Task: estimate the r2SCAN+rVV10 result for tetragonal (P42/nmc) ZrO2 with Sc on 6.25% of the cation sites and W on 3.12% of the cation sites (stress-free, one quasi-random Zr29Sc2WO64 cell) (remark: the cell is held, and may deform if free).
Answer: ω<sub>eff</sub> of the polar phonons 214 cm⁻¹